Q: What does vdW-DF2 give for yttrium zinc selenide (Y6ZnSe5) in C2/m?
A: The calculated band gap is 0.00 eV.

Task: estimate the r²SCAN+SOC result for a (100) slab of hafnium silicide (Hf8Si) in I4/mmm (film thickness 18.6 Å).
Answer: calculated band gap 0.00 eV

Task: estimate the HSE06 result for a (110) slab of Ti-Nb-Mo compound TiNb2Mo in Fm-3m (film thickness 11.3 Å).
Answer: calculated band gap 0.00 eV

Task: estimate the MS1 result for Bi1 O8 Sb1 Sc2 in Cmmm.
Answer: calculated band gap 1.21 eV

Q: What does HSE03 give for hafnium zirconium niobium nitride (HfZr2NbN4) in P4/mmm?
A: The calculated band gap is 0.00 eV.

Task: estimate the r2SCAN result for a (101) film of Mn2Co4Ga2C (about 8 Å thick (on the ordered crystal's own axes), with Fe for the outermost Co).
Answer: calculated band gap 0.00 eV

Q: What does r2SCAN give for the (10-10) surface of Cu5Si in P-62m (15.2 Å film)?
A: The calculated band gap is 0.00 eV.

Task: estimate the AM05 result for lanthanum tin antimonide (La3SnSb2) in Immm.
Answer: calculated band gap 0.00 eV

Q: What does HSE06 give for rubidium potassium manganese fluoride (RbKMnF6) in F-43m?
A: The calculated band gap is 5.85 eV.

Q: What does HSE06 give for the Ni-Zn-Ga compound Ni6Zn8Ga in R-3?
A: The calculated band gap is 0.00 eV.

Q: What does HSE12+SOC give for H2PbAlO2F3 in P-1?
A: The calculated band gap is 5.85 eV.

Task: estimate the HSE06 result for the (110) surface of Ca2PdIn in P4/mmm (9.9 Å film).
Answer: calculated band gap 0.00 eV

Task: estimate the HISS result for B7 C1 Nb4 in P-6m2.
Answer: calculated band gap 0.00 eV

Q: What does HSE06 give for a (110) slab of calcium pyrotantalate (Ca2Ta2O7) in C2/m (film thickness 16.3 Å)?
A: The calculated band gap is 5.69 eV.

Task: estimate the HSE06 result for ZrNbAlC in P-3m1.
Answer: calculated band gap 0.00 eV

Q: What does HSE06 give for a (110) slab of lutetium zirconium oxide (Lu2Zr2O7) in C2/m (film thickness 5.4 Å)?
A: The calculated band gap is 4.83 eV.